Computed values

Crystal; Case; Theory; Remark; Result
O interstitial near the amorphous SiO2/amorphous InGaZnO4 interface; 0.4 Å into the amorphous InGaZnO4 from interface 2, bonded to 1 O + 1 Si at charge +1, bonded to 1 Si + 1 Zn at charge -2; HISS; "one site in one model; a metastable level in HSE06; the glass itself may hold the carrier; the defect moves or rebonds away from this site; the same calculation in HSE06 missed its lab check"; transition level above valence band of amorphous InGaZnO4 (0/-1) 2.63 eV
interstitial H near the interface of amorphous Al2O3 on amorphous InGaZnO4; 4.7 Å into the amorphous InGaZnO4 from interface 1, bonded to 1 O at charge +1, bonded to 1 In + 1 Zn at charge -1; HISS; "one site in one model; one charge is only metastable; the glass itself may hold the carrier; includes a wider rearrangement of the stack; not converged with the cell's size; its depth differs with its charge; the same calculation in HSE06 missed its lab check"; transition level above valence band of amorphous InGaZnO4 (+1/-1) 4.06 eV
interstitial O near the interface of amorphous HfO2 on amorphous InGaZnO4; 0.5 Å into the amorphous HfO2 from interface 1, bonded to 1 O + 1 Zn at charge +2, bonded to 1 Hf + 1 In + 1 Zn at charge -2; DFT-r2SCAN; "one site in one model; one charge is only metastable; the glass itself may hold the carrier; its depth differs with its charge; the same calculation in HSE06 missed its lab check"; "transition level above valence band of amorphous InGaZnO4 (+1/0) 0.10 eV; transition level above valence band of amorphous InGaZnO4 (0/-1) 1.53 eV"